* Zn12AuHf11O36 (space group P1), (011) surface: r2SCAN (remark: may be polar) surface energy γ 1.35 J m-2
* Pb3ZrTi2O9 (space group No. 25), (001) surface: r2SCAN (remark: may be polar) surface energy γ 1.38 J m-2
* CoScO3 (space group Pnma), (001) surface, no spin: r2SCAN (remark: may be polar) surface energy γ 2.26 J m-2
* CuMg2ScTe4 (space group No. 82), (100) surface: r²SCAN+rVV10 surface energy γ 0.84 J m-2
* Fe22GaB6 (space group No. 216), (100) surface: r2SCAN surface energy γ 2.55 J m-2
* Cu2NS4 (space group No. 29), (130) surface: r²SCAN+rVV10 (remark: perhaps lowered by a distortion) surface energy γ 0.58 J m-2
* Co3CuSi4 (space group R3), (01-12) surface, no spin: r2SCAN surface energy γ 1.35 J m-2
* ReFeP (space group No. 62), (112) surface, spin-paired calculation: r2SCAN surface energy γ 2.46 J m-2
* CsTa3MoSi8N16 (space group No. 25), (010) surface: r2SCAN surface energy γ 0.22 J m-2
* GdRh3 (space group R-3m), (10-10) surface: r2SCAN surface energy γ 1.93 J m-2
* Ag4(SO4)Te (space group No. 198), (110) surface: r2SCAN surface energy γ 0.47 J m-2
* LiAuGa2O4 (space group P-3m1), (01-14) surface: r2SCAN surface energy γ 1.11 J m-2
* Sr3SiO5 (space group P4/ncc), (101) surface: r2SCAN surface energy γ 1.04 J m-2
* Ba2Ca3B2C3N4 (space group Fmmm), (311) surface: r2SCAN (remark: may be polar) surface energy γ 1.06 J m-2
* BaIn4O7 (space group No. 63), (130) surface: r2SCAN surface energy γ 0.72 J m-2
* Ba9Pd6O2 (space group No. 148), (02-21) surface: PBEsol surface energy γ 0.52 J m-2
* LaCuSb (space group P63/mmc), (0001) surface: r2SCAN surface energy γ 1.27 J m-2
* Cs2Cu4ScReTe4Se4 (space group No. 5), (111) surface: r2SCAN surface energy γ 0.24 J m-2
* Co7NiSi16 (space group No. 225), (110) surface, spin-paired calculation: r2SCAN surface energy γ 1.92 J m-2
* NiAl3 (space group No. 12), (010) surface, spin-paired calculation: r2SCAN surface energy γ 1.21 J m-2
* Ni2Pt3 (space group No. 83), (111) surface: r2SCAN surface energy γ 1.92 J m-2
* MoIrPt7 (space group No. 42), (010) surface: r2SCAN surface energy γ 1.81 J m-2
* K3Sc4Te8 (space group No. 194), (0001) surface, alternative termination: r²SCAN+rVV10 surface energy γ 0.72 J m-2
* FeNiSi2 (space group No. 4), (001) surface: r2SCAN surface energy γ 1.83 J m-2